According to r2SCAN+rVV10 with HSE06 band edges, carbon replacing arsenic (CAs) in ordered Ca3BiAs0.5P0.5 in P21/c, #14 has a ZPL position for electron capture by a center of charge 0 of 0.74 eV, a relaxation energy for electron capture in charge state 0 of 0.31 eV, an average vibrational quantum for electron capture by a centre of charge 0 of 24 meV, a HR factor S, lower limit (e⁻ capture, charge state 0) of 12.9, a classical barrier for nonradiative electron capture in the 0 charge state of 0.14 eV and a luminescence band maximum for radiative capture of an electron by the defect with charge 0 of 0.42 eV. At the r2SCAN+rVV10 with HSE06 band edges level, zirconium replacing yttrium (ZrY) in CuYBaTe2Se in Cmcm, #63 (remark: further charges may be stable) shows a zero-phonon line for hole capture in charge state 0 of 0.97 eV, a lattice relaxation energy for hole capture by the 0 charge state of 0.16 eV, a free-to-bound emission peak (radiative hole capture, initial q = 0) of 0.81 eV and an emission FWHM at room temperature for hole capture in charge state 0 of 0.21 eV.